Computed values

1. clean Cu(111) surface after uptake of 6.1 Br atoms/nm², A = 0.66 nm² per surface cell: r2SCAN+rVV10 number of broken back bonds in the cell 0.0
2. C at the asymmetric 31° grain boundary (-5 -3 4)/(-3 2 1) in θ-CuAl2, lowest arrangement found, 3.63 solute atoms per nm²: GGA-PBEsol (remark: not checked against measurements; the solute changed the boundary's structure; a lower structure may exist) segregation energy from its most stable site in bulk CuAl2 (negative if bound) (mean per solute atom) -0.60 eV
3. gas-phase ion-pair formation e⁻ + SnMe(vinyl) → SnMe⁺ + C2H3⁻ + e⁻: r2SCAN-D4//ωB97X-D3(BJ) (remark: not checked against measurements) thermochemical threshold energy at 0 K 8.98 eV
4. indium gallium oxide (amorphous, 1 In per 1 Ga), In atom (bonded to 6 O; 2.75 Å from the defect) at an O vacancy (charge 0; the missing O was bonded to 3 In and 1 Ga; nearest metals Ga at 1.7 Å, In at 2.0 Å, In at 2.5 Å, In at 2.7 Å and In at 3.2 Å): HSE06 on r2SCAN geometries (remark: such values missed their lab check, which had only other elements; a learned potential made the glass; it may ionize in a larger cell) quadrupole coupling C_Q of ¹¹⁵In -201 MHz
5. a-SiO2 (4.1 OH/nm²), H2O adsorbed on a full inhibitor layer of benzotriazole (bound by benzotriazole + OH* → C6H4N3* + H2O; 2.1 per nm²), slab cell with a surface area of 1.45 nm²: r2SCAN+rVV10 (remark: one patch of a glass that a learned potential made; the slab has a lower form) change in the cell's dipole moment on adsorption (positive if its positive end points outward) 0.03 e Å, zero-point correction to the adsorption energy 0.12 eV, harmonic entropy of adsorption (250 °C, 1 bar) -156 J/(mol K)
6. reaction Al(CH3CH(CH2)CH3)2(N(CH3)2)* → Al(CH3CH(CH2)CH3)(N(CH3)2)* + CH3CH(CH2)CH3* on Al-terminated Al3Ta(110): optB88-vdW//rev-vdW-DF2 (remark: the same calculation in rev-vdW-DF2 missed its lab check; the saddle is mainly another motion than the bond's breaking) activation barrier from the adsorbed reactant 0.06 eV, energy of the transition state relative to the gas-phase reactant -2.07 eV
7. a-InGaZnO4 (low density, 5.53 g/cc), Ga atom (bonded to 4 O; 2.70 Å from the defect) at interstitial H (charge -1; as a hydroxyl; nearest metals Zn at 2.5 Å, Zn at 2.5 Å, In at 2.6 Å, Ga at 2.7 Å and Ga at 2.9 Å): LAK on r2SCAN geometries (remark: such values missed their lab check; a learned potential made the glass; metals trap two of the electrons, and in HSE06 such forms are almost never as stable as charge +1) quadrupole coupling C_Q of ⁷¹Ga -9.9 MHz
8. amorphous InGaZnO_x (In/Ga/Zn molar ratio 3/2/1), O atom (bonded to 2 In and 1 Ga at 1.84 to 2.18 Å), defect-free, melt-quenched sample 2: r²SCAN (remark: such values missed their lab check; a learned potential made the glass) quadrupole coupling C_Q of ¹⁷O 6.45 MHz, field-gradient asymmetry η 0.41
9. substrate-free ZrO2 film 5 cation layers thick, cut parallel to the (111) plane of the non-polar Pbcn crystal, top and bottom surfaces each with 2 H2O added per 48 Å², Miller indices of the 5.0 × 5.6 × 5.2 Å cell: r2SCAN+rVV10 (remark: not checked against measurements; the Pbcn crystal isn't quite a minimum; it may have no barrier to the lower form; sensitive to the arrangement of H; only metastable; the k-mesh can miss a band edge) electron affinity (from the bulk band edge, mean of both faces) 2.53 eV
10. tetragonal (P42/nmc) Hf0.5Zr0.5O2 with uncompensated O vacancies on 6.25% of the O sites, zero external stress, random alloy modelled by one Hf16Zr16O60 SQS: r2SCAN+rVV10 (remark: this method missed its lab check) mean static permittivity (at fixed strain) 61.2, lowest principal static permittivity (at fixed strain) 18.7, middle principal static permittivity (at fixed strain) 68.7, highest principal static permittivity (at fixed strain) 96.1
11. fluorinated (-111) face of monoclinic-phase HfO2 carrying 18.3 fluorine atoms per square nanometer, surface Hf atom (bonded to 4 F and 4 O; 2.2 Å below the adsorbate-free surface's top heavy atom) beside intact adsorbed HCOOH, at a coverage of 0.76/nm²: HSE06 ΔSCF on r2SCAN+rVV10 geometries (remark: its lab check passed, but had no case like this; the surface is metastable, as it has a lower form; its calibration, in a metal, may not carry over; a bond of the surface opens; less sure for a transition metal in a compound) core-level Hf 4f7/2 binding energy (from the vacuum level of the adsorbate-free surface, calibrated to one measured line) 24.88 eV
12. amorphous In-Zn oxide (In:Zn = 1:5), O atom (neighbours Zn at 1.88 Å (which has 3 O), Zn at 1.95 Å (4 O), Zn at 1.97 Å (4 O); 2.62 Å from the defect) at interstitial H (charge 0; as H on metal; nearest metals Zn at 1.7 Å, Zn at 1.7 Å, Zn at 2.4 Å, Zn at 2.5 Å and Zn at 2.9 Å): LAK on r2SCAN geometries (remark: a learned potential made the glass; the structure isn't a minimum in HSE06; this form is never the stable one in HSE06) isotropic ¹⁷O hyperfine coupling -19.8 MHz, principal ¹⁷O hyperfine value (smallest in size) -4.6 MHz, principal ¹⁷O hyperfine value (middle in size) -4.7 MHz, principal ¹⁷O hyperfine value (largest in size) -50.1 MHz